DFT results

Crystal  Space group  System  Functional  Result
FePdNi2Pt  P1  -  r²SCAN  enthalpy of formation -0.1 eV per atom
HfPdSb  Pnma  (010) surface, film thickness 8.7 Å  HSE  near-Fermi-level density of states (DOS, window half-width ≈ 0.2 eV) 0.453 states/eV per atom
In2Al3Sb5  Cm  Ga_In, on 1 of 6 sublattice sites  r²SCAN  theoretical maximum bandgap in the neighbourhood of the Fermi energy 1.036 eV; theoretical ε(lowest unoccupied) − ε(highest occupied) 1.036 eV
LiZn2GaO4  I-42m  Ag_Zn, on 1 of 8 sublattice sites  optB88-vdW  total magnetization of the cell 1 Bohr magnetons; maximum local spin moment 0.311 Bohr magnetons